* In1 S3 Sc1 (No. 156): PBE0 theoretical VBM–CBM gap 3.1 eV
* Ge1 O8 Si1 Sn2 (No. 47), uniaxial strain ∥ [100]: +0.8%: PBE unit cell dimension a 3.056 Å, b 6.523 Å, lattice parameter c 6.537 Å, calculated density 5.940 g cm⁻³, average nearest-neighbor distance 1.937 Å, minimum distance from Si to its nearest neighbors 1.904 Å